First-principles data

[optB86b-vdW] a bilayer of H-MoSeTe (Se-Mo-Te from the bottom) in AbA BcB stacking, sites lettered from the bottom, anions in capitals (remark: not checked against measurements): valence band maximum relative to the vacuum above = -4.449 eV, conduction band minimum relative to the vacuum above = -3.603 eV
[HSE06 (partly with r²SCAN force constants) + T-matrix and Boltzmann transport] wurtzite ZnO, boron interstitial defect, +3 charge state, 1 × 10²⁰ defects per cm³, excluding phonon scattering by free carriers (remark: the same calculation in r2SCAN missed its lab check on dopants that give free carriers; the defect's scattering is probably a little low; rough, as an atom is too loosely held to be harmonic): lattice thermal conductivity at 300 K (perpendicular to c) = 17.9 W/(m K), lattice thermal conductivity at 300 K (along c) = 18.3 W/(m K)
[PBEsol] (101)-oriented alpha-cristobalite SiO2 with 4.9 Q3 Si-OH surface sites per nm², band of the Hf-O stretch of OH bonded to two Hf (mixed with the skeletal bend at Hf bonded to three Cl and two O; one mode per cell) at the reacting site after the step Hf-O-H* + HfCl4 → Hf-O-HfCl3* + HCl (earlier: HfCl4 binds at O-H and loses Cl as HCl, then H2O replaces the grafted group's Cl with OH, releasing HCl (three times)), computational cell 1.6 nm² in area (remark: the product may have lower forms): mean length of the stretching bonds = 2.088 Å
[RPBE] Si-site Co at the symmetric tilt grain boundary with (112) boundary plane and [1-10] tilt axis in C11b WSi2, one segregated atom for every 0.82 nm² of boundary (remark: not checked against measurements): Rice-Wang change in the work of separation per solute atom (negative if embrittling) (solute left where the cleavage finds it) = 0.66 eV
[HISS] N vacancy with added H and F near the interface of Al2O3 on GaN(0001), 1.5 Å deep in GaN, interface 1, Ga-face (0001) GaN/Al2O3 (remark: one site in one model; a metastable level in HSE06; the same calculation in HSE06 missed its lab check): transition level above valence band of GaN (0/-1) = 2.68 eV
[LAK on r²SCAN geometries] amorphous In-Ga oxide (In:Ga = 1:2), In atom (bonded to 6 O; 3.13 Å from the defect) at interstitial H (charge -1; as a hydroxyl; nearest metals Ga at 2.5 Å, Ga at 2.6 Å, In at 2.9 Å, In at 3.1 Å and Ga at 3.3 Å) (remark: such values missed their lab check, which had only other elements; a learned potential made the glass; it may ionize in a larger cell; metals trap two of the electrons, and in HSE06 such forms are almost never as stable as charge +1): quadrupole coupling C_Q of ¹¹⁵In = 227 MHz
[r²SCAN+rVV10] α-Al2O3(0001) bearing 15.3 bridging OH per nm² (hydroxylated), reaction O-H* + ZrBr4 → O-ZrBr3* + HBr (first ligand exchange), simulation box cross-sectional area: 1.37 nm2: change in the cell's outward dipole (after the step, with any gaseous product gone, from the surface before the step) = -1.27 e Å
[PBEsol] 2×1-reconstructed (100) face of silicon with one hydrogen atom chemisorbed on every dimer atom, band of the C-C stretch of CH2 bonded to C and Si (mixed with the rock of CH3 bonded to C; wag of CH2 bonded to C and Si; the higher in wavenumber of 2 such; one mode per cell) at the reacting site after the step Si-H* + Si(nPr)Cl3 → Si-Si(nPr)Cl2* + HCl, computational cell 1.2 nm² in area (remark: not checked against measurements; the product may have lower forms): infrared intensity (per cell, field normal to the surface) = 0.0 km/mol
[RPBE//r²SCAN+rVV10] mono-H diamond(100)-(2×1), one H per dimer atom, etch step (*C)2(*CH)CH + H(g) → (*C)2CH2 + *CH• (H• breaking the C-C dimer bond), periodic surface cell, 1.01 nm² in area (remark: not checked against measurements): adsorption energy before reaction (negative if bound) = 0.08 eV, reaction energy (from the separated reactants to the product) = -0.40 eV
[r²SCAN] non-crystalline In-Zn oxide of metal composition In:Zn = 1:2, O atom (bonded to 1 In and 3 Zn; 3.45 Å from the defect) at an O vacancy (charge +2; the missing O was bonded to 3 Zn; nearest metals Zn at 2.1 Å, Zn at 2.2 Å, Zn at 2.8 Å, Zn at 2.8 Å and Zn at 3.2 Å) (remark: not checked against measurements; a learned potential made the glass; without the cell's charged background, about 0.2 eV higher per unit of positive charge; with the core hole its sign may differ): initial-state O 1s binding-energy shift (relative to its element's mean in the defect-free film) = 0.27 eV, initial-state O 1s binding-energy shift (relative to the same atom without the defect) = -0.03 eV
[HSE06] zinc-blende AlAs [F-43m, no. 216], vacancy-silicon pair (V_{Al}–Si_{Al}), lowest-energy configuration for each charge state (remark: the spin is unsure; not checked against measurements): transition level above valence band (0/-1) = 0.79 eV, pressure coefficient of the transition level's height above the valence band (0/-1) = -15 meV/GPa, pressure coefficient of the transition level's depth below the conduction band (0/-1) = -7 meV/GPa
[RPBE] diffusion of the interstitial H along the coincidence interface of tetragonal MoSi2(110) with Si-terminated 3C-SiC(111), matched at 4:9 surface cells, rotated by 0.1°, SiC strained by -2% and -2.3% (remark: the same calculation in r2SCAN missed its lab check; an idealized interface): segregation energy from the same defect in bulk MoSi2 (negative if bound) = -1.16 eV
[optB88-vdW//rev-vdW-DF2] reaction Ru(Me-amd)2* → Ru(CH3NC(CH3)NCH2)(Me-amd)* + H* on Ru(10-15), Me-amd: N,N'-dimethylacetamidinate (remark: this method puts whole depositions too far uphill): reaction energy (each species adsorbed separately) = -0.14 eV
[rev-vdW-DF2] fully passivated Ge(100)-2×1 with one OH on each dimer atom along one side of the row and one H on each along the other, band of the Ge-O stretch of OH bonded to Ge (4 modes per cell) at the reacting site before the step O-H* + HfCl4 → O-HfCl3* + HCl, computational cell 1.3 nm² in area (remark: not checked against measurements): infrared intensity (per cell, field normal to the surface) = 89 km/mol
[rev-vdW-DF2//r²SCAN+rVV10] α-AlF3(01-12), six-coordinated site, ligand transfer F* + Al(C2H5)3 → C2H5* + AlF(C2H5)2, which hands C2H5 to a top Al atom (originally bonded to 6 F), periodic surface cell, 1.92 nm² in area (remark: not checked against measurements): adsorption energy before reaction (negative if bound) = -1.60 eV, reaction energy (from the separated reactants to the adsorbed products, before desorption) = -1.19 eV, reaction energy (from the separated reactants to the separated products, in the surface's lowest form found) = -0.13 eV
[HSE06 ΔSCF] pseudomorphic Al0.25Ga0.75N on GaN(0001), N atom (bonded to 1 H at 1.00 Å and 3 Ga at 1.96 Å; bonded to the added H; 1.4 Å into the GaN from the interface at the Ga face (0001) of GaN) at interstitial H (charge +1; 2.4 Å into the GaN from the interface at the Ga face (0001) of GaN) in a stack (remark: atoms' shifts narrowly missed their lab check; one small model of the interface; the alloy is an ordered stand-in): core-level N 1s binding-energy shift (relative to the mean line inside the GaN without the defect) = 1.32 eV